Computed values

LDA gives HfN3RuV (space group #44) (using the HfTiVN3 cell parameters) a net magnetic moment of 0.16 μB/atom.

HSE12s gives CPbSi (space group #164) a theoretical band gap of 0.00 eV.